First-principles data

Task: estimate the r2SCAN+rVV10 result for a full inhibitor layer of (dimethylamino)dimethyl(octyl)silane (bound by SiMe2(nOct)(NMe2) + H* → SiC10H23* + C2H7N) on a-HfO$_{2}$ (6.7 OH/nm²) (lateral cell area 1.19 nm², 2.5 molecules per square nanometre) (remark: one patch of a glass that a learned potential made; sensitive to the site; this layer may not form).
Answer: largest gap diameter with the least tightly bound molecule missing 1.9 angstrom, van der Waals surface coverage 0.96, largest opening diameter 1.6 angstrom and average elevation of the molecules' outermost atoms above the surface 8.9 angstrom